Calculated properties

crystal, space group, system, method, remark, result
the gas-phase dissociative electron attachment e⁻ + NbOF3 → NbOF2⁻ + F, -, -, r2SCAN-D4//ωB97X-D3(BJ), not checked against measurements, 0 K thermochemical threshold energy 4.95 eV
amorphous Al₂O₃ surface bearing 7.2 OH groups per nm², -, "reaction [C5H7O2]* + Mo(PhEt)2 → [C5H7O2]Mo(PhEt)* + PhEt (Mo(PhEt)2 = bis(ethylbenzene)molybdenum) at a full inhibitor layer of acetylacetone (enol) (bound by Hacac + OH* → C5H7O2* + H2O; 3.6 per nm²), 1.11 nm² supercell, gas pressure 10 Pa", transition-state theory on rev-vdW-DF2//r2SCAN+rVV10, "not checked against measurements; crowded by its periodic images; from a constrained structure, not a true saddle; one patch of a glass that a learned potential made; the slab has a lower form; the top may be a constrained point on the way into the layer; the true top may be higher; with estimated vibrations", "common logarithm of the net per-site reaction rate in s⁻¹ at 150 °C, competition from other reactions ignored -23.6; common logarithm of the net per-site reaction rate in s⁻¹ at 250 °C, competition from other reactions ignored -19.5; common logarithm of the net per-site reaction rate in s⁻¹ at 350 °C, competition from other reactions ignored -16.8"
strontium–iodine neutral-atom pair in isolation, -, "spin-polarized (unrestricted), lowest state found", scalar-relativistic LDA, unlike r2SCAN's, net unpaired electron count at an internuclear distance of 1.1 Å 1; net unpaired electron count at an internuclear distance of 1.4 Å 1
CuAl₂, I4/mcm, "freestanding [100]-oriented nanowire, 1.48 nm in diameter,, modeled as a periodic Al₄₈Cu₂₄ cell of 72 atoms", RPBE on rescaled r2SCAN geometries, not checked against measurements; partly reconstructed from the ideal cut, energy per atom relative to the bulk crystal at 0 K 0.294 eV atom⁻¹; excess energy per unit nominal surface area at 0 K 1.17 J/m²
low-density amorphous InGaZnO₄ (4.75 g/cm³), -, "O atom (bonded to 2 In and 2 Zn; to 2 In, 1 Ga and 1 Zn without the defect; 2.18 Å from the defect) at an O vacancy holding one H (charge -1; as H on metal; the missing O was bonded to 1 In, 1 Ga and 2 Zn; nearest metals Zn at 1.7 Å, Ga at 2.0 Å, Zn at 2.3 Å, In at 2.5 Å and Zn at 3.2 Å)", r2SCAN, "such values missed their lab check; a learned potential made the glass; it may ionize in a larger cell; metals trap two of the electrons, and in HSE06 such forms are almost never as stable as charge +1", electric quadrupole coupling constant C_Q of the O-17 nucleus -1.30 MHz; asymmetry parameter η of the electric field gradient tensor 0.78
gaseous Ta(NtBu)H⁺, -, "doublet, cation of: (tert-butylimido)hydridotantalum", ωB97X-D3(BJ), -, zero-point vibrational energy 3.631 eV
"Cu₂O(100) with a bridging OH density of 5.6 nm⁻², as a model of the native oxide on Cu", -, "reaction OH* + BuPO3H2 → O2P(OH)Bu* + H2O (BuPO3H2 = butylphosphonic acid), surface cell area 1.43 nm²", rev-vdW-DF2//r2SCAN+rVV10, not checked against measurements, "ΔE_rxn (separated reactants → adsorbed products) -0.90 eV; ΔE_rxn (separated reactants → separated products) -0.78 eV; E(separated products) − E(separated reactants), with the surface annealed -0.98 eV; energy of desorption of the volatile product 0.12 eV"
nickel–technetium neutral-atom pair in isolation, -, "spin-polarized (unrestricted), lowest state found", scalar-relativistic CCSD(T), unlike r2SCAN's, net unpaired electron count at an internuclear distance of 0.6 Å 1
intermediate formed when ZnCl₂ undergoes gas-phase ligand exchange with AlH(CH₃)₂ to yield ZnHCl and Al(CH₃)₂Cl, -, "singlet spin state, old bonds retained alongside the new", ωB97M-V//ωB97X-D3(BJ), not checked against measurements, H − H(separated reactants) at 298 K -130.4 kJ/mol
diffusion of the Al vacancy along the coincidence interface of NiAl(110) with bcc Ta(110), -, "domain matching at 2:3 surface unit cells, 0° twist, Ta carrying strains of 0.1% and 0.1%", RPBE, the same calculation in r2SCAN missed its lab check; an idealized interface, "activation energy for migration along [001] 1.57 eV; activation energy for migration along [11̄0] 1.81 eV; migration barrier along the easiest direction, referenced to bulk -0.07 eV; migration barrier in the easiest direction minus the bulk's, plus the segregation energy -0.28 eV"
P-3m1 Pt2Al3(01-12) with one adsorbed F atom per cell, -, periodic surface cell of 151 Å², PBEsol + Boltzmann transport, the same calculation in r2SCAN missed its lab check on pure metals, "surface diffuseness 1 − p (0 = fully specular) 0.536; surface-scattering contribution to the resistivity–thickness product per surface, thick-film limit, averaged over current directions 15.33 μΩ cm nm; excess resistivity × film thickness per surface, thick-film limit, for current flow along [21̄1̄0] 4.30 μΩ cm nm; excess resistivity × film thickness per surface, thick-film limit, for current flow along [011̄1̄] 26.69 μΩ cm nm; diffuse surface scattering cross section per defect 3.1 Å²; ρt (defective) − ρt (clean), scaled to an areal defect density of 1 nm⁻² 0.90 μΩ cm nm"
phosphorus–titanium neutral-atom pair in isolation, -, "lowest-energy electronic solution found, interaction potential in units of the bare nucleus–nucleus Coulomb energy", scalar-relativistic r2SCAN, not checked against measurements, Coulomb screening factor for atoms 0.45 Å apart 0.0930; Coulomb screening factor for atoms 0.5 Å apart 0.0773; Coulomb screening factor for atoms 0.6 Å apart 0.0557; Coulomb screening factor for atoms 0.7 Å apart 0.0419
CH₃CH(CH₂)CH₃* on Al/Co-terminated CoAl(110), -, supercell area of 0.91 nm², r2SCAN+rVV10//rev-vdW-DF2, "not checked against measurements; a forced packing, past saturation; the slab's lower magnetic state isn't used", "E_form per adsorbate (mean, 6.6 nm⁻², reference states CH₄(g), H₂(g)) 3.70 eV"
gas-phase reaction Ta(NMe2)5 + H2S → Ta(NMe2)4(SH) + HNMe2, -, -, r2SCAN-D4//PBE0-D3(BJ), not checked against measurements, ΔrH(298 K) -43.4 kJ/mol
an isolated pair of neutral Sr and Ba atoms, -, "lowest electronic state found, the interaction energy over the bare nuclei's repulsion", scalar-relativistic r2SCAN, not checked against measurements, Coulomb screening factor for atoms 0.35 Å apart 0.0938; Coulomb screening factor for atoms 0.4 Å apart 0.0734; Coulomb screening factor for atoms 0.45 Å apart 0.0590; Coulomb screening factor for atoms 0.5 Å apart 0.0487; Coulomb screening factor for atoms 0.6 Å apart 0.0339; Coulomb screening factor for atoms 0.7 Å apart 0.0233
Cu, Fm-3m, Cr on Cu's site at the top of the slip by 1/2[1-10] on (110), r2SCAN, not checked against measurements, "segregation energy at the site closest to the fault plane (negative = bound) 0.039 eV; ΔE_seg (most favorable site near the fault, negative = segregation favored) -0.048 eV"